RPBE predicts that Cu self-diffusion along the Σ5 (001) twist grain boundary in fcc Cu (remark: the same calculation in r2SCAN missed its lab check) has a copper vacancy migration barrier in the [310] direction of 0.17 eV, a copper vacancy migration barrier in the [-130] direction of 0.19 eV, an Em^SIA along [310] for Cu of 0.17 eV and an Em^SIA along [-130] for Cu of 0.17 eV.